crystal; space group; case; method; cell parameter a [Å]; c-axis length [Å]; average bond length at the dopant site (4 nearest neighbors) [Å]; relative change in volume per atom [%]
SiSn; I-4m2; boron incorporated on the silicon sublattice (BSi) (next to 4 Si), doped with 16.7% boron; DFT-r2SCAN; 4.045; 18.41; 2.136; -6.780